{"compound": "CaPdCuGa", "space_group": "R3m", "method": "DFT-r2SCAN", "absorption cross section per particle volume (C_abs/V) for a small sphere immersed in water, 400 to 700 nm [μm²/μm³]": 38, "absorption cross section per particle volume (C_abs/V) for a small sphere immersed in water, 700 to 1350 nm [μm²/μm³]": 4.8}
{"compound": "IrPt3O8", "space_group": "P63mc, hexagonal", "method": "DFT-HSE06", "calculated minimum direct band gap [eV]": 1.51}
{"compound": "AlBiSe2", "space_group": "C2/c, monoclinic", "method": "r2SCAN+rVV10", "calculated band gap with SOC [eV]": 0.00}
{"compound": "Ru2La3B2N3", "space_group": "I4/mmm, tetragonal", "method": "DFT-r2SCAN", "mean atomic volume [Å³ per atom]": 15}
{"compound": "Zr4N3S", "space_group": "P63/mmc, hexagonal", "method": "DFT-r2SCAN", "Bader volume averaged over Zr sites [Å^3]": 12.2, "Bader volume averaged over N sites [Å^3]": 12.8, "Bader volume averaged over S sites [Å^3]": 20.2}
{"compound": "K2LaSbTe4", "space_group": "P2/m", "method": "r2SCAN+rVV10", "E_hull [meV atom⁻¹]": 17, "energy of cohesion [eV/atom]": 3.52, "density ρ [g/cm3]": 4.78, "formation energy with SOC [eV/atom]": -1.153}
{"compound": "SnIrRhZr", "space_group": "F-43m, cubic", "method": "DFT-r2SCAN", "unscreened plasma energy of the conduction electrons [eV]": 1.62, "lowest principal unscreened plasma frequency [eV]": 1.44, "energy of the lowest plasmon mode [eV]": 14.69, "solar-weighted absorptance of an optically thick sample [%]": 51, "visible light transmission (VLT) through a 10 nm film [%]": 29, "mean imaginary part of the interband dielectric function from 800 to 2500 nm": 37}
{"compound": "Ag8Cu4La", "space_group": "I4/mmm, tetragonal", "method": "DFT-r2SCAN", "DOS at E_F [per eV per atom]": 0.34}
{"compound": "GaNbRh2", "space_group": "I4/mmm, tetragonal", "method": "DFT-r2SCAN", "absorption cross section per particle volume (C_abs/V) for a small sphere immersed in water, 400 to 700 nm [μm²/μm³]": 7.9, "absorption cross section per particle volume (C_abs/V) for a small sphere immersed in water, 700 to 1350 nm [μm²/μm³]": 4.0}
{"compound": "Y4Ru3Pt", "space_group": "P4/mmm", "method": "DFT-r2SCAN", "Im ε_inter at ħω = 0.5 eV": 116, "Im ε_inter at ħω = 0.75 eV": 40, "Im ε_inter at ħω = 1 eV": 21, "Im ε_inter at ħω = 1.25 eV": 14, "Im ε_inter at ħω = 1.5 eV": 14, "Im ε_inter at ħω = 2 eV": 11}
{"compound": "SnSb4Se7", "space_group": "P-3m1, trigonal", "method": "r2SCAN+rVV10", "number of 4p electrons per selenium atom in filled states": 4.4, "occupied Se 4p band center relative to the valence band maximum [eV]": -3.21}
{"compound": "Zn2Au4Mg", "space_group": "I4/mmm, tetragonal", "method": "DFT-r2SCAN", "unscreened plasma energy of the conduction electrons [eV]": 7.01, "lowest principal unscreened plasma frequency [eV]": 6.32, "localised surface plasmon Q factor (−ε_1/ε_2) for 633 nm light": 1.3, "solar-weighted absorptance of an optically thick sample [%]": 21, "visible light transmission (VLT) through a 10 nm film [%]": 27, "width of the energy range where the principal components of Re ε differ in sign [eV]": 0.00}